First-principles data

1. MgCuP (Pnma): r²SCAN density ρ 4.48 g/cm3, formation energy ΔEcp relative to the most competing phases -13 meV atom⁻¹, energy of cohesion 3.51 eV/atom